Simulation summary

## otherwise H-passivated Si(001)-2×1 surface with rebonded SB steps, reaction SiHCl3(g) → SiCl3* + H* (dissociative adsorption) at the two atoms of the upper terrace's last dimer (bare Si and bare Si), A = 4.73 nm² per surface cell
RPBE//r2SCAN+rVV10 results
remark: not checked against measurements
adsorption energy before reaction (negative if bound): 0.25 eV
reaction energy (from the separated reactants to the product): -1.65 eV

## bare AlN(000-1)-2×2 surface with Al adatoms, reaction NH3(g) → NH2* + H* (dissociative adsorption; NH2 goes to the Al adatom and H to the N rest atom) at an adatom and the nearest rest atom (bare Al and bare N), A = 1.00 nm² per surface cell
HSE06-D3(BJ)//r2SCAN+rVV10 results
remark: not checked against measurements
adsorption energy before reaction (negative if bound): -1.91 eV
reaction energy (from the separated reactants to the product): -3.24 eV

## α-cristobalite SiO2(101) with 4.9 single silanols per nm², etch step (*O)3Si(OH) + H3PO4(g) → (*O)2Si(OH)(OPO(OH)2) + *OH (H3PO4 breaking the Si-O back bond), 1.63 nm² cell
r2SCAN+rVV10 results
remark: not checked against measurements
adsorption energy before reaction (negative if bound): -1.35 eV
reaction energy (from the separated reactants to the product): -0.13 eV
reaction energy (from the separated reactants to the product, at the best site found): -0.83 eV

## H-covered 3C-SiC(001)-2×1, reaction CH3(g) + H* → CH4(g) (abstraction by a radical) at a surface Si atom, A = 1.52 nm² per surface cell
rev-vdW-DF2//r2SCAN+rVV10 results
remark: not checked against measurements
adsorption energy before reaction (negative if bound): -0.15 eV
reaction energy (from the separated reactants to the separated products): -1.09 eV
reaction energy (from the separated reactants to the adsorbed products, before desorption): -1.19 eV
desorption energy of the gaseous product: 0.10 eV

## Si0.5Ge0.5(100)-(2×1), with one H on each dimer atom, etch step (*Ge)2(*GeH)SiH + HF(g) → (*Ge)2SiHF + *GeH2 (HF breaking the Si-Ge dimer bond), site with one Si atom initially bonded to one H (1.49 Å) and three Ge (2.38, 2.39, 2.44 Å), 1.22 nm² surface cell
HSE06-D3(BJ)//r2SCAN+rVV10 results
remark: not checked against measurements; one random arrangement of the alloy
adsorption energy before reaction (negative if bound): -0.19 eV
reaction energy (from the separated reactants to the product): -0.99 eV

## δ-ZnCl2(100), ligand transfer Cl* + Al(CH3)3 → CH3* + AlCl(CH3)2, which hands CH3 to a top Zn atom (originally bonded to 4 Cl), 1.82 nm² cell
HSE06-D3(BJ)//r2SCAN+rVV10 results
remark: not checked against measurements
adsorption energy before reaction (negative if bound): -0.57 eV
reaction energy (from the separated reactants to the separated products): 0.49 eV
reaction energy (from the separated reactants to the adsorbed products, before desorption): -0.14 eV
desorption energy of the gaseous product: 0.63 eV
reaction energy (from the separated reactants to the separated products, in the surface's lowest form found): 0.31 eV

## hydroxylated anatase TiO2(001) with 4.7×10¹⁴ cm⁻² terminal OH groups, reaction O-H* + HfCl4 → O-HfCl3* + HCl (first ligand exchange), A = 1.28 nm² per surface cell
ωB97M-V//r2SCAN+rVV10 results
remark: not checked against measurements
adsorption energy before reaction (negative if bound): -1.49 eV
reaction energy (from the separated reactants to the separated products): -0.85 eV
reaction energy (from the separated reactants to the adsorbed products, before desorption): -1.17 eV
desorption energy of the gaseous product: 0.33 eV

## hydroxylated beta-Ga2O3 (010) surface with 5.8 terminal and 5.8 bridging OH groups per square nanometre, reaction OH* + EtSH → SEt* + H2O (surface group's replacement), A = 1.37 nm² per surface cell
rev-vdW-DF2//r2SCAN+rVV10 results
remark: not checked against measurements
adsorption energy before reaction (negative if bound): -0.69 eV
reaction energy (from the separated reactants to the separated products): -0.22 eV
reaction energy (from the separated reactants to the separated products, at the best site found): -0.30 eV
reaction energy (from the separated reactants to the adsorbed products, before desorption): -0.67 eV
desorption energy of the gaseous product: 0.45 eV